Computed values

orthorhombic VCdO3 in Cmcm, started as Cmc21; DFT-LDA; E_f: -2.00 eV per atom
hexagonal GaSc5N6 in P-6m2; HSE06 hybrid DFT; calculated band gap Eg: 2.13 eV
monoclinic Ga5AlAs6 in Cm; DFT (PBE); calculated band gap Eg: 0.38 eV
Ge-II; PET-OMat-S (machine-learned potential); ΔE vs. the cubic diamond phase: 249.4 meV per atom